Computed values

Crystal & Symmetry & System & Theory & Electron affinity (EA) [eV] \\
\hline
C$_{6}$H$_{5}$K$_{2}$NaO$_{7}$ (001) & P$\bar{1}$ & outermost layer H, subsurface O, from the bulk band edges & r2SCAN+rVV10 & 0.53 \\